* Mg3Ta2N4 in Pmn2_1, orthorhombic: r2SCAN theoretical band gap Eg 0.00 eV
* CuPt-type GaSb0.5As0.5: HSE06 (remark: without spin-orbit coupling) theoretical band gap Eg 0.10 eV; vs lab value: GaSb0.5As0.5 (alloy, F-43m): band gap 0.81 eV
* NaMn6O8(PO4) in I4_1/acd, tetragonal: HSE06 theoretical band gap Eg 2.48 eV
* LuAl3C3 in R-3: HSE06 theoretical band gap Eg 1.52 eV
* Sr3Ti2VN6 in Pmmn, orthorhombic: PBEsol theoretical band gap Eg 0.00 eV
* half-Heusler TiNiSn in F-43m: r2SCAN theoretical band gap Eg 0.54 eV
* B9C3F15 in R-3: HSE06 theoretical band gap Eg 6.92 eV
* LiAl3Si2N6 in Pmc2_1, orthorhombic: GW (G₀W₀@r2SCAN) theoretical band gap Eg 5.79 eV
* Cs2CuGaI6 in Imm2: HSE06 theoretical band gap Eg 1.83 eV
* Ti2ReO6 in P2_1/c, monoclinic: r2SCAN+U theoretical band gap Eg 0.78 eV
* SmPtGeBr7 in C2/m: r2SCAN+rVV10 (remark: 4f levels left out) theoretical band gap Eg 1.28 eV
* SrMnGe in P4/nmm, tetragonal: r2SCAN theoretical band gap Eg 0.00 eV
* Mo4O3(PO4)2 in P-1, triclinic: r2SCAN+U theoretical band gap Eg 2.88 eV
* Ba2CeTi3H3O6 in P6_3/mmc, hexagonal: r2SCAN theoretical band gap Eg 0.00 eV
* ZnIn2P2Te in P-3m1, trigonal: HSE06 theoretical band gap Eg 0.71 eV
* CuMnOSe in P-1, triclinic: r2SCAN+rVV10 theoretical band gap Eg 0.00 eV